hydroxylated α-Al2O3(0001), with 15.3 bridging OH per nm², surface O atom (bonded to 2 Al, and to Al of the adsorbate; level with the adsorbate-free surface's top heavy atom) beside the adsorbed product of the step O-H* + AlCl3 → O-AlCl2* + HCl, coverage 0.73 per nm² | r2SCAN+rVV10 (remark: the product may have lower forms) | shortest O–Al bond length 1.79 Å | longest O-Al bond distance 1.89 Å | distance from surface O to the bonded Al atom of the adsorbate 1.73 Å